Calculated properties

Formula  Space group  System  Functional  Remark  Result
HfZr  P-6m2  +3% biaxial strain in the (0001) plane, other dimensions held  WC  -  average DOS within approximately ±0.2 eV of the Fermi level 0.985 states/eV per atom; mean Fermi velocity ⟨v_F⟩ 3.094 10⁵ m/s
Pb2Cd2SnSe5  P-1  -  HSE12s  -  theoretical band gap 0.68 eV
rocksaline MgWN2  -  +1% biaxial strain parallel to (0001)  HSE06  -  theoretical band gap 1.34 eV
C5H5ClIP  P2_1/m  -  rVV10  without LO-TO splitting  top zone-centre optical mode 3091 cm^-1
Hf2NiSi2  C2/m  -  r2SCAN  -  a-axis length 9.667 angstrom; b lattice parameter 3.854 angstrom; c lattice constant 9.385 angstrom; mass density 10.14 g/cc; mean NN distance 2.452 angstrom; β angle of the conventional unit cell 117.8 deg
Mn3C4  Immm  -  MACE-MPA-0 (machine-learned potential)  -  atomic volume 8.1 A^3/atom
HfZr3Se8  P-4m2  -  PBE0@PBE  -  theoretical band gap 1.94 eV
CrPt2Al  P4/mmm  at the lattice parameters of CrPt2Ga  HSE06  -  magnetization M 0.00 μB/atom